Calculated properties

compound  case  method  remark  result
aqueous HF2⁻-induced cleavage of Si-C in the low-k film cluster SiF3-CH=CH2 (as made or after a plasma)  1 M etchant, 3 more waters treated explicitly, associative channel  r²SCAN-D4/SMD//B3LYP-D4  this method missed its lab check; no saddle was found, so a constrained structure stands in for it  ΔG_TS1 relative to the sum of the isolated reactants (Si–F bond making, T = 25 °C) 27.1 kJ/mol
Si–N bond cleavage by aqueous HF2⁻ in the silicon nitride cluster model SiF3-NHSiH3  1 extra explicit H2O, etchant concentration 1 mol/L, stepwise via adduct  ωB97M-V/SMD//B3LYP-D4  this method missed its lab check; the vibrations don't confirm a saddle; with so few waters the separated reactants lie too high, so the etchant seems too reactive  ΔG_TS1 relative to the sum of the isolated reactants (Si–F bond making, T = 25 °C) 24.0 kJ/mol
aqueous cleavage of the Si-N bond of Si(SiH3)2(NH2)-NHSiH3 (a cluster model of silicon-rich nitride) by water (helped by H3PO4)  1 M etchant, 3 more waters treated explicitly, associative channel  PBE0-D3(BJ)/SMD//B3LYP-D4  this method missed its lab check; no saddle was found, so a constrained structure stands in for it  ΔG_TS1 relative to the sum of the isolated reactants (Si–O bond making, T = 25 °C) 16.5 kJ/mol; free-energy change at 25 °C on going from the separated reactants to the sixth transition state (cleavage of the Si-N bond) -9.2 kJ/mol
hydrolytic cleavage of the silicon–oxygen bond of the SiGe model compound SiH2(GeH3)-OH by H2O in an aqueous medium  3 additional explicit water molecules, pure water, associative mechanism  ωB97M-V/SMD//B3LYP-D4  this method missed its lab check; in ωB97M-V/SMD it lies below a neighboring minimum, so is no barrier from that side  G(TS1) − ΣG(isolated reactants) at 25 °C (Si–O bond formation and 2 H transfers) 91.4 kJ/mol; free energy at 25 °C of the transition state TS2 for Si–O cleavage with 2-fold H transfer relative to the reactants at infinite separation 91.1 kJ/mol
combined attack of HF and H3O⁺ in water that cleaves the Ge–N bond of the oxidized germanium nitride surface model GeF3-NHGe(OH)3  associative route in 1 M pre-associated etchant with 3 extra explicit solvent waters  PBE0-D3(BJ)/SMD//B3LYP-D4  this method missed its lab check; in ωB97M-V/SMD it lies below a neighboring minimum, so is no barrier from that side  ΔG_TS1 relative to the sum of the isolated reactants (Ge–O bond making, T = 25 °C) 25.7 kJ/mol
Zn-O bond-breaking reaction between H2SO4 and Zn(OH)(H2O)2-OZn(OH)(H2O)2 in water (model cluster for oxides of In, Ga, Zn or Sn, including IGZO and ITO)  reactants plus 3 explicit H2O, preformed etchant complex conc. 1 M, incoming group attaches to the metal first  ωB97M-V/SMD//B3LYP-D4  this method missed its lab check; includes the metal's uptake of water; the metal may hold too few waters; forms with a further bridge, which can be much lower, were left out  ΔG_TS1 relative to the sum of the isolated reactants (Zn–O bond making, T = 25 °C) -115.4 kJ/mol; ΔG‡(TS2) with respect to the separated reactants for Zn–O bond scission at 25 °C -95.4 kJ/mol; relative Gibbs energy of the post-reaction complex (25 °C, separated reactants as zero) -107.1 kJ/mol
Ge–Si bond cleavage in GeH2(SiH3)-SiH3 (a cluster model of SiGe) by F⁻ in aqueous solution  direct mechanism with no adduct intermediate, 6 additional explicit waters, etchant concentration 1 mol/L  LC-ωPBE-D3(BJ)/SMD//B3LYP-D4  this method missed its lab check; no saddle was found, so a constrained structure stands in for it  G_rel of the first TS (Ge-F forming, Ge-Si breaking) at 25 °C, referenced to the free reactants 174.9 kJ/mol; G_rel(TS2) at 25 °C (Ge–O bond making, isolated reactants = 0) 177.8 kJ/mol
aqueous Si-O scission with H3PO4 as the etching species (SiF3-OSiH3 cluster for SiO2)  1 extra explicit H2O, etchant concentration 1 mol/L, stepwise via adduct  DLPNO-CCSD(T)/CBS//B3LYP-D4 plus ωB97M-V/SMD solvation  this method missed its lab check; in ωB97M-V/SMD it lies below a neighboring minimum, so is no barrier from that side  ΔG_TS1 relative to the sum of the isolated reactants (Si–O bond making, T = 25 °C) 31.3 kJ/mol; free energy of the H-transfer transition state TS3 relative to the isolated reactants at 25 °C 45.6 kJ/mol
Ge silicate Ge-O scission by H2O2(aq) (cluster model GeF3-OSi(OH)3, no O-O scission)  1 M etchant, 3 more waters treated explicitly, associative channel  ωB97M-V/SMD//B3LYP-D4  this method missed its lab check; no saddle was found, so a constrained structure stands in for it  ΔG_TS1 relative to the sum of the isolated reactants (Ge–O bond making, T = 25 °C) 18.8 kJ/mol
cleavage of the Ge–Si bond by aqueous NH2O⁻ in the GeH3-SiH3 cluster model of SiGe  direct mechanism with no adduct intermediate, 3 additional explicit waters, etchant concentration 1 mol/L  ωB97M-V/C-PCM//B3LYP-D4  this method missed its lab check; no saddle was found, so a constrained structure stands in for it  G_rel of the first TS (Ge-O forming, Ge-Si breaking) at 25 °C, referenced to the free reactants 95.0 kJ/mol
the aqueous cleavage of the Si-Ge bond of SiF3-Ge(GeH3)3 (a cluster model of SiGe) by HF  3 further explicit waters, etchant at 1 mol/L, associative path  ωB97M-V/C-PCM//B3LYP-D4  this method missed its lab check; in ωB97M-V/SMD it lies below a neighboring minimum, so is no barrier from that side  Gibbs energy of activation for TS1 measured from the separated reactants (Si-F formation and H transfer, 25 °C) 41.7 kJ/mol
B-N bond hydrolysis of B(NH2)(OH)-NHB(NH2)2 (BN cluster model) in water  3 additional explicit water molecules, pure water, associative mechanism  DLPNO-CCSD(T)/CBS//B3LYP-D4 plus ωB97M-V/SMD solvation  this method missed its lab check; in ωB97M-V/SMD it lies below a neighboring minimum, so is no barrier from that side  ΔG_TS1 relative to the sum of the isolated reactants (B–O bond making, T = 25 °C) 83.6 kJ/mol; free energy of the H-transfer transition state TS3 relative to the isolated reactants at 25 °C 37.8 kJ/mol
Si-H cleavage reaction between the NH2O⁻ anion and SiGe in aqueous media (cluster model: SiH2(GeH3)-H)  1 M etchant, 3 more waters treated explicitly, associative channel  r²SCAN-D4/SMD//B3LYP-D4  this method missed its lab check; the vibrations don't confirm a saddle  ΔG_TS1 relative to the sum of the isolated reactants (Si–O bond making, T = 25 °C) 30.2 kJ/mol
aqueous Ti-O scission with HCl as the etching species (Ti(OH)F2-OTi(OH)3 cluster for TiO2)  reactants plus 3 explicit H2O, preformed etchant complex conc. 1 M, incoming group attaches to the metal first  PBE0-D3(BJ)/SMD//B3LYP-D4  this method missed its lab check; the vibrations don't confirm a saddle; includes the metal's uptake of water; the metal may hold too few waters; forms with a further bridge, which can be much lower, were left out  ΔG_TS1 relative to the sum of the isolated reactants (Ti–Cl bond making, T = 25 °C) 21.0 kJ/mol
aqueous oxidation of the Ge-Ge bond of Ge(OGeH3)2(GeH3)-GeH3 (a cluster model of germanium under its native oxide) by HO2⁻  explicit solvation by 3 extra waters, 1 molar etchant, oxidation in more than one elementary step  r²SCAN-D4/SMD//B3LYP-D4  this method missed its lab check; the vibrations don't confirm a saddle  ΔG_TS1 relative to the sum of the isolated reactants (Ge–O bond making, T = 25 °C) 28.5 kJ/mol
the aqueous cleavage of the Si-H bond of SiH(SiH3)F-H (a cluster model of silicon) by OH⁻  3 further explicit waters, etchant at 1 mol/L, associative path  ωB97M-V/SMD//B3LYP-D4  this method missed its lab check; no saddle was found, so a constrained structure stands in for it  Gibbs energy of activation for TS1 measured from the separated reactants (Si-O formation and H transfer, 25 °C) 29.1 kJ/mol; ΔG‡(TS2) with respect to the separated reactants for Si–H bond scission at 25 °C 19.9 kJ/mol
cleavage of the Ta–O bond by aqueous HF2⁻ in the TaO(OH)2-OTaO(OH)2 cluster model of Ta2O5  2 extra explicit H2O, [etchant] = 1 M, incoming ligand coordinates to the metal first  ωB97M-V/C-PCM//B3LYP-D4  this method missed its lab check; in ωB97M-V/SMD it lies below a neighboring minimum, so is no barrier from that side; includes the metal's uptake of water; the metal may hold too few waters; forms with a further bridge, which can be much lower, were left out  Gibbs energy of activation for TS1 measured from the separated reactants (Ta-F formation and H transfer, 25 °C) -87.0 kJ/mol
the aqueous oxidation of the Ge-Si bond of GeH2(OH)-SiH3 (a cluster model of SiGe) by ClO⁻  3 further explicit waters, etchant at 1 mol/L, multistep oxidation  LC-ωPBE-D3(BJ)/SMD//B3LYP-D4  this method missed its lab check; no saddle was found, so a constrained structure stands in for it  ΔG_TS1 relative to the sum of the isolated reactants (Ge–O bond making, T = 25 °C) 41.7 kJ/mol
Si–N bond breaking mediated by two HF in the SiCN model compound Si(CH3)(NH2)2-NHSiH3 in water  associative route in 1 M pre-associated etchant with 3 extra explicit solvent waters  r²SCAN-D4/SMD//B3LYP-D4  this method missed its lab check; in ωB97M-V/SMD it lies below a neighboring minimum, so is no barrier from that side  ΔG_TS1 relative to the sum of the isolated reactants (Si–F bond making, T = 25 °C) -1.6 kJ/mol; ΔG(separated reactants → TS2) at 25 °C with 2 H transfers in TS2 -49.7 kJ/mol
reaction of aqueous HF2⁻ with Si(SiH3)3-Br (a cluster model of Si after halogen etching) that breaks the Si-Br bond  1 M etchant, 3 more waters treated explicitly, associative channel  ωB97M-V/SMD//B3LYP-D4  this method missed its lab check; no saddle was found, so a constrained structure stands in for it  ΔG_TS1 relative to the sum of the isolated reactants (Si–F bond making, T = 25 °C) 16.5 kJ/mol; ΔG‡(TS2) with respect to the separated reactants for Si–Br bond scission at 25 °C -23.5 kJ/mol